CH<sub>3</sub>O adlayer on the Si-terminated Mo<sub>3</sub>Si (110) facet, simulation cell of 1.35 nm² in the surface plane by optB88-vdW//rev-vdW-DF2 (remark: not checked against measurements; the surface itself rearranges; at best metastable in rev-vdW-DF2; may be far too high, as forms that rebuild the surface were set aside) → mean formation energy per adsorbate (13.3 per nm², against CH4(g), H2O(g) and H2(g)) 0.90 eV, mean formation energy per adsorbate (14.0 per nm², against CH4(g), H2O(g) and H2(g)) 1.15 eV
an adlayer of atomic Al on Al-terminated γ-TiAl(110), 1.37 nm² cell by r²SCAN+rVV10//rev-vdW-DF2 (remark: not checked against measurements; the slab's lower magnetic state isn't used) → mean formation energy per adsorbate (0.7 per nm², against Al(s)) 0.30 eV, mean formation energy per adsorbate (8.8 per nm², against Al(s)) -0.11 eV, mean formation energy per adsorbate (11.0 per nm², against Al(s)) -0.13 eV, mean formation energy per adsorbate (17.5 per nm², against Al(s)) -0.12 eV
CH on W(110), simulation cell of 1.14 nm² in the surface plane by RPBE//rev-vdW-DF2 → mean formation energy per adsorbate (0.9 per nm², against CH4(g) and H2(g)) 0.23 eV, mean formation energy per adsorbate (3.5 per nm², against CH4(g) and H2(g)) 0.16 eV, mean formation energy per adsorbate (5.3 per nm², against CH4(g) and H2(g)) 0.42 eV, mean formation energy per adsorbate (7.0 per nm², against CH4(g) and H2(g)) 0.56 eV, mean formation energy per adsorbate (8.8 per nm², against CH4(g) and H2(g)) 0.71 eV, mean formation energy per adsorbate (10.5 per nm², against CH4(g) and H2(g)) 0.83 eV
SiH adlayer on the Si-terminated NiSi<sub>2</sub> (111) facet, simulation cell of 1.15 nm² in the surface plane by RPBE//rev-vdW-DF2 (remark: not checked against measurements; lies above a mixture of thinner and denser layers in rev-vdW-DF2) → mean formation energy per adsorbate (3.5 per nm², against SiH4(g) and H2(g)) -0.16 eV
an adlayer of atomic F on Si/Ti-terminated C54-TiSi2(131) (axes a < b < c), 1.11 nm² cell by rev-vdW-DF2 (remark: not checked against measurements; the surface itself rearranges; at best metastable in rev-vdW-DF2; may be far too high, as forms that rebuild the surface were set aside) → mean formation energy per adsorbate (18.1 per nm², against F2(g)) -3.58 eV
NH<sub>2</sub> on Ru(0001), simulation cell of 1.02 nm² in the surface plane by r²SCAN+rVV10//rev-vdW-DF2 → mean formation energy per adsorbate (13.8 per nm², against NH3(g) and H2(g)) -0.12 eV, mean formation energy per adsorbate (15.7 per nm², against NH3(g) and H2(g)) 0.25 eV
NH<sub>2</sub>(ads) on CoAl(110), mixed Al–Co termination, simulation cell of 0.91 nm² in the surface plane by rev-vdW-DF2 (remark: not checked against measurements; the program warned about an electronic state) → mean formation energy per adsorbate (6.6 per nm², against NH3(g) and H2(g)) -0.54 eV
(CH<sub>3</sub>)<sub>3</sub>CN on Mo(111), simulation cell of 1.2 nm² in the surface plane by RPBE//rev-vdW-DF2 (remark: not checked against measurements) → mean formation energy per adsorbate (0.8 per nm², against CH4(g), NH3(g) and H2(g)) 3.45 eV, mean formation energy per adsorbate (1.7 per nm², against CH4(g), NH3(g) and H2(g)) 3.23 eV, mean formation energy per adsorbate (2.5 per nm², against CH4(g), NH3(g) and H2(g)) 3.58 eV, mean formation energy per adsorbate (3.3 per nm², against CH4(g), NH3(g) and H2(g)) 3.65 eV, mean formation energy per adsorbate (4.2 per nm², against CH4(g), NH3(g) and H2(g)) 4.16 eV
overlayer of OH on Si-terminated HfSi(210) (b < c < a setting), simulation cell of 1.07 nm² in the surface plane by optB88-vdW//rev-vdW-DF2 (remark: not checked against measurements) → mean formation energy per adsorbate (0.9 per nm², against H2O(g) and H2(g)) -1.38 eV, mean formation energy per adsorbate (3.7 per nm², against H2O(g) and H2(g)) -1.35 eV, mean formation energy per adsorbate (7.5 per nm², against H2O(g) and H2(g)) -1.21 eV, mean formation energy per adsorbate (9.4 per nm², against H2O(g) and H2(g)) -1.12 eV
F adatom layer on CoSi<sub>2</sub>(110) terminated by both Co and Si atoms, simulation cell of 1.21 nm² in the surface plane by rev-vdW-DF2 (remark: not checked against measurements) → mean formation energy per adsorbate (0.8 per nm², against F2(g)) -3.89 eV, mean formation energy per adsorbate (2.5 per nm², against F2(g)) -3.92 eV
C<sub>2</sub>H<sub>5</sub> adlayer on the Al-terminated Al<sub>3</sub>Ta (110) facet, simulation cell of 1.4 nm² in the surface plane by rev-vdW-DF2 (remark: not checked against measurements) → mean formation energy per adsorbate (6.5 per nm², against CH4(g) and H2(g)) 1.27 eV, mean formation energy per adsorbate (7.2 per nm², against CH4(g) and H2(g)) 1.44 eV
an adlayer of EtCp on Rh(211), 1.78 nm² cell by optB88-vdW//rev-vdW-DF2 (remark: not checked against measurements; a forced packing, past saturation) → mean formation energy per adsorbate (3.9 per nm², against CH4(g) and H2(g)) 5.84 eV